Calculated properties

At the r2SCAN level, vacancy-assisted palladium migration in HfN (hafnium nitride) (space group Fm-3m) (on Hf's site, paired with a vacancy of Hf) (remark: not checked against measurements) shows a binding energy of the solute–vacancy pair (positive values mean binding) of 0.08 eV.

At the optB86b-vdW on r²SCAN geometries level, vacancy-assisted copper migration in Al3Ru2 (space group I4/mmm) (on Ru's site, paired with a vacancy of Ru) (remark: not checked against measurements) shows a binding energy of the solute–vacancy pair (positive values mean binding) of 0.33 eV.

According to r2SCAN, vacancy-assisted copper migration in IrSi (iridium monosilicide) (space group Pnma) (on Si's site, paired with a vacancy of Si, axes b < a < c) (remark: not checked against measurements) has a binding energy of the solute–vacancy pair (positive values mean binding) of 0.27 eV.

At the RPBE on r²SCAN geometries level, vacancy-assisted magnesium migration in ZrSi2 (zirconium disilicide) (space group Cmcm) (on Si's site, paired with a vacancy of Si, axes c < a < b) (remark: not checked against measurements) shows a binding energy of the solute–vacancy pair (positive values mean binding) of -0.13 eV.

According to PBEsol on r²SCAN geometries, Cd migration by the vacancy mechanism in NbN (space group P-6m2) (on N's site, paired with a vacancy of N) (remark: not checked against measurements; a structure wasn't relaxed in its final electronic state) has a binding energy of the solute–vacancy pair (positive values mean binding) of 0.75 eV.

According to optB86b-vdW on r²SCAN geometries, Cr migration by the vacancy mechanism in Mo3Si (space group Pm-3n) (on Mo's site, paired with a vacancy of Mo) (remark: not checked against measurements) has a binding energy of the solute–vacancy pair (positive values mean binding) of 0.02 eV.

According to PBEsol on r²SCAN geometries, Ca migration by the vacancy mechanism in TiN (space group Fm-3m) (on Ti's site, paired with a vacancy of Ti) (remark: not checked against measurements) has a binding energy of the solute–vacancy pair (positive values mean binding) of 0.02 eV.

According to r2SCAN, vacancy-assisted calcium migration in WSi2 (tungsten disilicide) (space group I4/mmm) (on Si's site, paired with a vacancy of Si) (remark: not checked against measurements; may not be converged with the cell's size) has a binding energy of the solute–vacancy pair (positive values mean binding) of 0.89 eV.

According to optB86b-vdW on r²SCAN geometries, Zr migration by the vacancy mechanism in V2N (space group P-31m) (on V's site, paired with a vacancy of V) (remark: not checked against measurements) has a binding energy of the solute–vacancy pair (positive values mean binding) of 0.30 eV.

According to RPBE on r²SCAN geometries, vacancy-assisted cobalt migration in ZrC (zirconium carbide) (space group Fm-3m) (on Zr's site, paired with a vacancy of Zr) (remark: not checked against measurements) has a binding energy of the solute–vacancy pair (positive values mean binding) of 2.56 eV.

At the r2SCAN level, Y migration by the vacancy mechanism in Ta (space group Im-3m) (on Ta's site, paired with a vacancy of Ta) (remark: not checked against measurements; may not be converged with the cell's size) shows a binding energy of the solute–vacancy pair (positive values mean binding) of 1.13 eV.

At the r2SCAN level, Ni migration by the vacancy mechanism in NbAl3 (space group I4/mmm) (on Al's site, paired with a vacancy of Al) (remark: not checked against measurements) shows a binding energy of the solute–vacancy pair (positive values mean binding) of -0.20 eV.

According to PBEsol on r²SCAN geometries, vacancy-assisted gold migration in RhSi (rhodium silicide) (space group Pnma) (on Si's site, paired with a vacancy of Si, axes b < a < c) (remark: not checked against measurements) has a binding energy of the solute–vacancy pair (positive values mean binding) of 0.49 eV.

At the r2SCAN level, Re migration by the vacancy mechanism in Nb4N3 (space group I4/mmm) (on Nb's site, paired with a vacancy of Nb) (remark: not checked against measurements) shows a binding energy of the solute–vacancy pair (positive values mean binding) of 0.20 eV.

According to r2SCAN, vacancy-assisted cadmium migration in AlTa2C (space group P6_3/mmc) (on Al's site, paired with a vacancy of Al) (remark: not checked against measurements) has a binding energy of the solute–vacancy pair (positive values mean binding) of -0.04 eV.

At the PBEsol on r²SCAN geometries level, vacancy-assisted zinc migration in AlMo3 (space group Pm-3n) (on Mo's site, paired with a vacancy of Mo) (remark: not checked against measurements) shows a binding energy of the solute–vacancy pair (positive values mean binding) of 0.89 eV.

According to RPBE on r²SCAN geometries, vacancy-assisted cadmium migration in Al3Ni2 (space group P-3m1) (starting from Cd on Ni's site and a vacancy of Ni, whose lowest pair has Cd moved to Al's site) (remark: not checked against measurements; the host rearranges differently round the pair and the lone vacancy) has a binding energy of the solute–vacancy pair (positive values mean binding) of 0.39 eV.

According to optB86b-vdW on r²SCAN geometries, vacancy-assisted titanium migration in HfC (hafnium carbide) (space group Fm-3m) (on Hf's site, paired with a vacancy of Hf) (remark: not checked against measurements) has a binding energy of the solute–vacancy pair (positive values mean binding) of 0.59 eV.

At the r2SCAN level, vacancy-assisted beryllium migration in TiRu (space group Pm-3m) (on Ru's site, paired with a vacancy of Ru) (remark: not checked against measurements; a structure wasn't relaxed in its final electronic state) shows a binding energy of the solute–vacancy pair (positive values mean binding) of 0.01 eV.

According to RPBE on r²SCAN geometries, vacancy-assisted osmium migration in TaN (tantalum nitride) (space group P-6m2) (on Ta's site, paired with a vacancy of Ta) (remark: not checked against measurements) has a binding energy of the solute–vacancy pair (positive values mean binding) of 1.73 eV.

According to optB86b-vdW on r²SCAN geometries, vacancy-assisted beryllium migration in ZrN (zirconium nitride) (space group Fm-3m) (on Zr's site, paired with a vacancy of Zr) (remark: not checked against measurements) has a binding energy of the solute–vacancy pair (positive values mean binding) of 0.32 eV.

At the optB86b-vdW on r²SCAN geometries level, vacancy-assisted scandium migration in RhAl (rhodium aluminide) (space group Pm-3m) (on Al's site, paired with a vacancy of Al) (remark: not checked against measurements) shows a binding energy of the solute–vacancy pair (positive values mean binding) of 0.03 eV.

According to r2SCAN, Hf migration by the vacancy mechanism in TaSi2 (space group P6222) (on Ta's site, paired with a vacancy of Ta) (remark: not checked against measurements) has a binding energy of the solute–vacancy pair (positive values mean binding) of 0.11 eV.

At the r2SCAN level, vacancy-assisted platinum migration in NbSi2 (niobium disilicide) (space group P6_222) (on Nb's site, paired with a vacancy of Nb) (remark: not checked against measurements) shows a binding energy of the solute–vacancy pair (positive values mean binding) of 0.43 eV.

According to optB86b-vdW on r²SCAN geometries, Ta migration by the vacancy mechanism in VN (space group P-6m2) (on V's site, paired with a vacancy of V) (remark: not checked against measurements) has a binding energy of the solute–vacancy pair (positive values mean binding) of 0.60 eV.

According to RPBE on r²SCAN geometries, Rh migration by the vacancy mechanism in ZrB2 (space group P6/mmm) (on Zr's site, paired with a vacancy of Zr) (remark: not checked against measurements; may not be converged with the cell's size) has a binding energy of the solute–vacancy pair (positive values mean binding) of 0.41 eV.

According to PBEsol on r²SCAN geometries, vacancy-assisted cobalt migration in NiSi2 (nickel disilicide) (space group Fm-3m) (on Ni's site, paired with a vacancy of Ni) (remark: not checked against measurements) has a binding energy of the solute–vacancy pair (positive values mean binding) of 0.00 eV.

At the r2SCAN level, vacancy-assisted tungsten migration in Ni2Si (dinickel silicide) (space group Pnma) (on Ni's site, paired with a vacancy of Ni, axes b < a < c) (remark: not checked against measurements) shows a binding energy of the solute–vacancy pair (positive values mean binding) of 0.19 eV.

At the RPBE on r²SCAN geometries level, vacancy-assisted bismuth migration in WC (tungsten carbide) (space group P-6m2) (on W's site, paired with a vacancy of W) (remark: not checked against measurements) shows a binding energy of the solute–vacancy pair (positive values mean binding) of 1.43 eV.

According to RPBE on r²SCAN geometries, Cr migration by the vacancy mechanism in TiAl3 (space group I4/mmm) (starting from Cr on Al's site and a vacancy of Al, whose lowest pair has Cr moved to Ti's site) (remark: not checked against measurements; the host rearranges differently round the pair and the lone vacancy) has a binding energy of the solute–vacancy pair (positive values mean binding) of 0.35 eV.

According to r2SCAN, vacancy-assisted antimony migration in AlIr (space group Pm-3m) (on Al's site, paired with a vacancy of Al) (remark: not checked against measurements; the ideal crystal is unstable in this method; may not be converged with the cell's size) has a binding energy of the solute–vacancy pair (positive values mean binding) of 0.82 eV.

According to optB86b-vdW on r²SCAN geometries, vacancy-assisted iron migration in Ti5Si3 (pentatitanium trisilicide) (space group P6_3/mcm) (on Ti's site, paired with a vacancy of Ti) (remark: not checked against measurements) has a binding energy of the solute–vacancy pair (positive values mean binding) of 0.00 eV.